{"compound": "Rb2In4IClBr4", "space_group": "Cmmm", "method": "HSE06", "E_f [eV/atom]": -1.10}